Computed values

Calculations on Ba3GeS2O3 [R3m] with mBEEF (remark: doubtful) yield a hole mass (harmonic mean over directions) of 1.006 m_e.

With MS-B86bl, we obtain for the Ti-Ta-Al compound Ti2TaAl5 [No. 47] a density of states within about 0.2 eV of the Fermi level of 0.401 states/eV per atom.

With DFT (PBEsol), we obtain for Li2GeSeTe [No. 11] (remark: without LO-TO splitting) a highest zone-center phonon of 405 cm-1.

With CHGNet 0.3.0 (machine-learned potential), we obtain for Na2GeN2 [No. 139] (+0.75% biaxial strain in the (100) plane) (remark: without LO-TO splitting) a highest zone-center phonon of 820 cm-1.

Calculations on YCO [No. 12] with r2SCAN meta-GGA yield a lowest optical phonon at the zone centre (negative if imaginary) of 121.8 cm⁻¹.

With DFT (PBEsol), we obtain for chalcopyrite AgAlTe2 (+1.6% uniaxial strain along [110]) (remark: doubtful) a static dielectric constant of 11.

Calculations on Ba2Mg2Sb2O [No. 194] with DFT (PBEsol) yield an electron effective mass of 0.28 m_e.

Calculations on BSi2P [No. 122] with PBEsol on HSE06 bands + SOC yield an electron mobility at 300 K (mean over directions) of 896.2 cm²/(V s), an electron mobility at 300 K (in the basal plane) of 1259 cm²/(V s), an electron mobility at 300 K (along c) of 170.2 cm²/(V s), a hole mobility at 300 K (mean over directions) of 686.4 cm²/(V s), a hole mobility at 300 K (in the basal plane) of 667.3 cm²/(V s) and a hole mobility at 300 K (along c) of 724.6 cm²/(V s).

With MS1, we obtain for Sb2SSe2 [No. 12] (remark: doubtful) a hole mass (harmonic mean over directions) of 0.379 m_e.

Calculations on the Sr-Pd-Pt-Sn compound Sr2PdPtSn6 [No. 38] with HSE06 hybrid DFT yield a density of states within about 0.4 eV of the Fermi level of 0.289 states/eV per atom and a highest zone-centre vibration of the computed cell of 194.6 cm⁻¹.

Calculations on the Hf-Pd-Al compound Hf2PdAl3 [No. 166] with DFT (PBEsol) yield a formation energy of -0.6 eV/atom.

Calculations on Ga3Al3Te2SeS3 [P31m] with HSE06+D3(BJ) yield an electron effective mass of 0.45 m_e.